DFT results

Q: What does r²SCAN+rVV10//rev-vdW-DF2 give for the reaction AlH2(Cp)* → AlH(Cp)* + H* on Al-terminated γ-TiAl(110) (remark: this method puts whole depositions too far uphill; a bond is so stretched that an adsorbate may be little more than its pieces; the slab's lower magnetic state isn't used)?
A: The reaction energy at infinite separation of the adsorbed species is -0.36 eV.

Task: estimate the RPBE//rev-vdW-DF2 result for the reaction N2H4* → NH2NH* + H* on Ru(10-15) (remark: not checked against measurements).
Answer: reaction energy at infinite separation of the adsorbed species -0.41 eV

Task: estimate the rev-vdW-DF2//r²SCAN+rVV10 result for the reaction SiCl2(g) → SiCl2* (addition to dangling bonds; the Si atom bridges the two sites) at neighbouring atoms of two dimers in one row (bare Ge and bare Ge) on clean Si(001)-2×1 (2.36 nm² cell) (remark: not checked against measurements; a state with two lone dangling bonds may have a lower, spin-polarized form).
Answer: reaction energy relative to the separated reactants -1.74 eV

Task: estimate the r²SCAN+rVV10 result for the reaction [C4H12NSi]* + Ru(tmm)(CO)3 → [C4H12NSi]Ru(tmm)(CO)2* + CO (Ru(tmm)(CO)3 = tricarbonyl(trimethylenemethane)ruthenium) at a full inhibitor layer of bis(dimethylamino)dimethylsilane (bound by SiMe2(NMe2)2 + H* → SiC4H12N* + C2H7N; 3.1 per nm²) on a-Ta$_2$O$_5$ (4.7 OH/nm²) (1.27 nm² cell) (remark: not checked against measurements; one patch of a glass that a learned potential made; the slab has a lower form).
Answer: final-state energy with products adsorbed, relative to reactants at infinite separation 0.89 eV and overall reaction energy, separated reactants to separated products 1.11 eV

Q: What does r²SCAN+rVV10//rev-vdW-DF2 give for Mo(NH$_3$)Br$_4$* dissociation to MoBr$_4$* + NH$_3$* on β-Mo$_2$N(001) (Mo/N termination) (remark: this method puts whole depositions too far uphill; may include the slab's own magnetism; the program warned about an electronic state)?
A: The reaction energy at infinite separation of the adsorbed species is -0.46 eV.

Task: estimate the HSE06-D3(BJ)//r²SCAN+rVV10 with a ωB97M-V cluster correction result for the reaction H(g) + H* → H2(g) (abstraction by a radical) at a surface Si atom on H-terminated Si(001)-(2×1) under +3.0% in-plane strain (2.51 nm² cell) (remark: not checked against measurements).
Answer: reaction energy ΔE, separated reactants → separated products -1.08 eV, ΔE$_{rxn}$ from the separated reactants to the adsorbed products, prior to desorption -1.10 eV and energy cost of desorbing the gaseous product from the surface 0.03 eV

Q: What does ωB97M-V//r²SCAN+rVV10 give for the reaction SiH2(g) + H* → SiH3* (insertion in a surface bond) at a surface Sn atom next to Ge on H-covered Ge(001)-2×1 (2.56 nm² cell) (remark: not checked against measurements; a structure isn't fully relaxed)?
A: The reaction energy relative to the separated reactants is -2.85 eV.

Q: What does RPBE//rev-vdW-DF2 give for the reaction Ir(C2H4)(Cp)* → Ir(C2H4)* + (Cp)* on Ir(111) (remark: this method puts whole depositions too far uphill)?
A: The reaction energy at infinite separation of the adsorbed species is -0.57 eV.

Q: What does RPBE//rev-vdW-DF2 give for the reaction CH2OH* → CHOH* + H* on Si-terminated Mo3Si(110) (remark: not checked against measurements)?
A: The reaction energy at infinite separation of the adsorbed species is 0.71 eV.

Task: estimate the RPBE//rev-vdW-DF2 result for the elementary step *HI → *H + *I on the Al-terminated (001) surface of θ-phase CuAl$_2$ (remark: not checked against measurements).
Answer: reaction energy at infinite separation of the adsorbed species -1.38 eV

Q: What does rev-vdW-DF2//r²SCAN+rVV10 give for the reaction C2H5* → H* + C2H4(g) (β-hydride elimination; the group's β H atom goes to the C atom that bore the alkyl) at two neighbouring top atoms (C-C2H5 and C-H) on otherwise H-terminated 4H-SiC(000-1) (0.98 nm² cell) (remark: not checked against measurements)?
A: The energy change of reaction, final state = separated products is 0.86 eV, the energy change of reaction up to the adsorbed products is 0.70 eV and the energy cost of desorbing the gaseous product from the surface is 0.16 eV.

Q: What does r²SCAN+rVV10 give for the reaction Mo(NMe2)4 → Mo(NMe2)3* + NMe2* (Mo(NMe2)4 = tetrakis(dimethylamido)molybdenum) at a full inhibitor layer of acetylacetone (enol) (bound by Hacac → C5H7O2* + ½ H2; 2.7 per nm²), less one molecule per cell, on bare W(110) surface (1.48 nm² cell) (remark: not checked against measurements)?
A: The final-state energy with products adsorbed, relative to reactants at infinite separation is -0.39 eV.